- H-covered GaP(001)-2×2, reaction Si2H6(g) + H* → SiH3* + SiH4(g) (exchange with a surface group; the molecule's Si atom bonds to the surface group's H atom, and the rest of the molecule stays on the surface) at a surface P atom, one H on each dimer, 1.18 nm² cell: HSE06-D3(BJ)//r²SCAN+rVV10 (remark: its k-points omit Γ, so the gap may be too wide) theoretical pre-reaction bandgap of the thin slab with surface states included 2.46 eV, position of the slab's highest filled level on the vacuum scale prior to the reaction step -5.36 eV, vacuum-referenced LUMO level of the slab prior to the reaction -2.90 eV, theoretical band gap of the thin slab at the transition state (surface states included) 2.24 eV, theoretical electronic gap of the thin slab model with its surface states following the reaction and release of any volatile product 2.35 eV, slab HOMO energy vs. vacuum after reaction (any gas-phase product removed) -5.14 eV
- clean InP(110), reaction SiH4(g) → SiH3* + H* (dissociative adsorption; SiH3 goes to the P atom and H to the In atom) at two top atoms that face each other across a trough (bare In and bare P), 1.47 nm² cell: HSE06-D3(BJ)//r²SCAN+rVV10 (remark: its k-points omit Γ, so the gap may be too wide) theoretical pre-reaction bandgap of the thin slab with surface states included 2.37 eV, position of the slab's highest filled level on the vacuum scale prior to the reaction step -5.83 eV, vacuum-referenced LUMO level of the slab prior to the reaction -3.46 eV, theoretical band gap of the thin slab at the transition state (surface states included) 2.37 eV, theoretical E$_{LUMO}$ − E$_{HOMO}$ of the thin slab with the products on the surface (surface states counted) 2.33 eV
- α-cristobalite SiO$_{2}$(101) with a single-silanol surface concentration of 4.9 × 10¹⁴ cm⁻², reaction O-WF4(OH)* + H2O → O-WF3(OH)2* + HF (co-reactant's ligand exchange; following O-H* + WF6 → O-WF5* + HF and then O-WF5* + H2O → O-WF4(OH)* + HF; the grafted W is bonded to one O of the surface), 1.63 nm² cell: HSE06-D3(BJ)//r²SCAN+rVV10 theoretical pre-reaction bandgap of the thin slab with surface states included 5.10 eV, position of the slab's highest filled level on the vacuum scale prior to the reaction step -9.54 eV, vacuum-referenced LUMO level of the slab prior to the reaction -4.44 eV, theoretical electronic gap of the thin slab model with its surface states following the reaction and release of any volatile product 5.09 eV, slab HOMO energy vs. vacuum after reaction (any gas-phase product removed) -9.41 eV, post-reaction slab LUMO (vs. vacuum, any volatile product removed) -4.33 eV
- Ge(111) with a monolayer of H (one on each outermost Ge atom), etch step (*Ge)GeH3 → *GeH + GeH2(g) (GeH2 leaving), 1.25 nm² cell: HSE06-D3(BJ)//r²SCAN+rVV10 (remark: its k-points omit Γ, so the gap may be too wide) theoretical pre-reaction bandgap of the thin slab with surface states 1.82 eV, vacuum-referenced highest occupied eigenvalue of the slab prior to the step -4.86 eV, E$_{LUMO}$ − E$_{vac}$ of the slab before reaction -3.04 eV, theoretical gap between the highest occupied and lowest unoccupied levels of the thin slab, surface states included, after the step and loss of any gaseous product 1.82 eV, slab HOMO energy vs. vacuum after reaction, with any gas-phase product removed -4.87 eV, E$_{LUMO}$ of the reacted slab (E$_{vac}$ = 0, any gas product removed) -3.06 eV
- amorphous Si$_{2}$N$_{2}$O with 1.7 × 10¹⁴ NH$_{2}$/cm², 3.4 × 10¹⁴ OH/cm² and 3.4 × 10¹⁴ NH/cm², etch step (*NH)(*O)SiF2 + HCl(g) → (*NH)SiClF2 + *OH (HCl breaking the Si-O back bond; once the site has reacted with 1 HF), at the Si that starts bonded to F at 1.58, F at 1.60, O at 1.62 and N at 1.68 Å, whose 1.62 Å bond breaks, 1.18 nm² cell: HSE06-D3(BJ)//r²SCAN+rVV10 (remark: one patch of a glass that a learned potential made; one site of one small amorphous model; the surface is metastable, as it has a lower form) theoretical pre-reaction bandgap of the thin slab with surface states 5.13 eV, vacuum-referenced highest occupied eigenvalue of the slab prior to the step -6.18 eV, E$_{LUMO}$ − E$_{vac}$ of the slab before reaction -1.05 eV
- otherwise chlorine-terminated Si(001)-2×1 surface, reaction Si3H8(g) → Si3H7* + H* (dissociative adsorption) at the two atoms of one dimer (bare Si and bare Si), 2.36 nm² cell: HSE06-D3(BJ)//r²SCAN+rVV10 (remark: its k-points omit Γ, so the gap may be too wide) theoretical pre-reaction bandgap of the thin slab with surface states included 1.56 eV, position of the slab's highest filled level on the vacuum scale prior to the reaction step -6.31 eV, vacuum-referenced LUMO level of the slab prior to the reaction -4.75 eV, theoretical band gap of the thin slab at the transition state (surface states included) 1.80 eV, theoretical E$_{LUMO}$ − E$_{HOMO}$ of the thin slab with the products on the surface (surface states counted) 2.30 eV
- bare Si0.5Ge0.5(100), with buckled dimers (p(2×2)), etch step CH3F(g) → CH3 (on 1 Ge) + F (on 1 Si) (CH3F breaking its C-F bond), 1.22 nm² cell: r²SCAN+rVV10 (remark: its k-points omit Γ, so the gap may be too wide; one random arrangement of the alloy) theoretical pre-reaction bandgap of the thin slab with surface states 0.57 eV, theoretical thin-slab band gap including surface states at the transition state 0.58 eV, theoretical thin-slab energy gap with the products still on the surface, taking surface states into account 0.51 eV
- (10-10) face of AlN with all outermost Al singly NH$_{2}$-terminated and all outermost N singly H-terminated, reaction N-AlMeCl* + N → N-AlCl(CH2)* + NH (hydrogen abstraction by a radical; following N-H* + AlMe2Cl → N-AlMeCl* + CH4; the grafted Al is bonded to one N and one NH2 of the surface), 0.93 nm² cell: HSE06-D3(BJ)//r²SCAN+rVV10 theoretical pre-reaction bandgap of the thin slab with surface states included 4.94 eV, position of the slab's highest filled level on the vacuum scale prior to the reaction step -6.44 eV, vacuum-referenced LUMO level of the slab prior to the reaction -1.50 eV, theoretical electronic gap of the thin slab model with its surface states following the reaction and release of any volatile product 3.68 eV, slab HOMO energy vs. vacuum after reaction (any gas-phase product removed) -6.13 eV, post-reaction slab LUMO (vs. vacuum, any volatile product removed) -2.45 eV
- clean GaAs(110), etch step *AsH + HF(g) → F (on 1 Ga) + *AsH-H (HF splitting its H-F bond; once the site has reacted with 1 HF), 1.35 nm² cell: HSE06-D3(BJ)//r²SCAN+rVV10 (remark: its k-points omit Γ, so the gap may be too wide) theoretical pre-reaction bandgap of the thin slab with surface states 2.06 eV, vacuum-referenced highest occupied eigenvalue of the slab prior to the step -5.92 eV, E$_{LUMO}$ − E$_{vac}$ of the slab before reaction -3.86 eV, theoretical thin-slab band gap including surface states at the transition state 2.08 eV, theoretical thin-slab energy gap with the products still on the surface, taking surface states into account 2.08 eV
- β-Si$_{3}$N$_{4}$(0001) with a mixed termination of 6.0 NH and 6.0 Cl per nm², etch step (*N)2(*NH)SiCl + HF(g) + NH3(g) → (*N)2SiClF + *NH2 + NH3(g) (HF breaking the Si-N back bond (to *NH), with NH3 as the proton's relay), 1.50 nm² cell: r²SCAN+rVV10 (remark: one edge is a state of the slab's back) theoretical pre-reaction bandgap of the thin slab with surface states 4.57 eV
- In$_{2}$O$_{3}$(111) (bixbyite, Ia-3, clean surface), etch step *InCl + HCl(g) → *InCl-Cl + H (on 1 O) (HCl splitting its H-Cl bond; once the site has reacted with 1 HCl), 1.78 nm² cell: r²SCAN+rVV10 theoretical pre-reaction bandgap of the thin slab with surface states 1.41 eV
- SiC (4H polytype, (000-1) surface, each top C singly H-terminated), etch step (*Si)3CH + H(g) → (*Si)2CH2 + *Si• (H• breaking the C-Si back bond, from the C side), 0.98 nm² cell: HSE06-D3(BJ)//r²SCAN+rVV10 (remark: on the hexagonally stacked one of this polytype's two terraces) theoretical pre-reaction bandgap of the thin slab with surface states 3.52 eV, vacuum-referenced highest occupied eigenvalue of the slab prior to the step -4.48 eV, E$_{LUMO}$ − E$_{vac}$ of the slab before reaction -0.96 eV, theoretical thin-slab band gap including surface states at the transition state 1.03 eV, theoretical thin-slab energy gap with the products still on the surface, taking surface states into account 1.64 eV
- monoclinic ZrO$_{2}$(-111) hydroxylated to 4.5 bridging OH/nm², reaction O-H* + AlEt3 → O-AlEt2* + C2H6 (first ligand exchange), 1.33 nm² cell: HSE06-D3(BJ)//r²SCAN+rVV10 theoretical pre-reaction bandgap of the thin slab with surface states included 5.54 eV, position of the slab's highest filled level on the vacuum scale prior to the reaction step -7.23 eV, vacuum-referenced LUMO level of the slab prior to the reaction -1.68 eV, theoretical band gap of the thin slab at the transition state (surface states included) 3.69 eV, theoretical electronic gap of the thin slab model with its surface states following the reaction and release of any volatile product 4.66 eV, slab HOMO energy vs. vacuum after reaction (any gas-phase product removed) -6.64 eV
- monolayer MoSe2, etch step F2(g) → 2 F (together on 1 Se) (F2 breaking its F-F bond), 1.51 nm² cell: HSE06-D3(BJ)//r²SCAN+rVV10 (remark: its k-points omit Γ, so the gap may be too wide) theoretical pre-reaction bandgap of the thin slab with surface states 2.01 eV, vacuum-referenced highest occupied eigenvalue of the slab prior to the step -5.75 eV, E$_{LUMO}$ − E$_{vac}$ of the slab before reaction -3.74 eV, theoretical thin-slab energy gap with the products still on the surface, taking surface states into account 1.68 eV
- hydroxylated α-Al$_{2}$O$_{3}$(0001), with 15.3 bridging OH per nm², reaction O-H* + (O)2GaEt* → (O)3Ga* + C2H6 (later ligand exchange; following O-H* + GaEt3 → O-GaEt2* + C2H6 and then O-H* + O-GaEt2* → (O)2GaEt* + C2H6; the grafted Ga is bonded to two O and one OH of the surface), 1.37 nm² cell: HSE06-D3(BJ)//r²SCAN+rVV10 theoretical pre-reaction bandgap of the thin slab with surface states included 5.50 eV, position of the slab's highest filled level on the vacuum scale prior to the reaction step -6.33 eV, vacuum-referenced LUMO level of the slab prior to the reaction -0.83 eV, theoretical band gap of the thin slab at the transition state (surface states included) 5.71 eV, theoretical electronic gap of the thin slab model with its surface states following the reaction and release of any volatile product 5.86 eV, slab HOMO energy vs. vacuum after reaction (any gas-phase product removed) -6.59 eV
- monoclinic HfO$_{2}$(001) hydroxylated to 7.6 bridging OH/nm², reaction O-H* + O-TiCl3* → (O)2TiCl2* + HCl (later ligand exchange; following O-H* + TiCl4 → O-TiCl3* + HCl; the grafted Ti is bonded to two O and one OH of the surface), 1.06 nm² cell: r²SCAN+rVV10 theoretical pre-reaction bandgap of the thin slab with surface states included 2.95 eV, theoretical electronic gap of the thin slab model with its surface states following the reaction and release of any volatile product 2.51 eV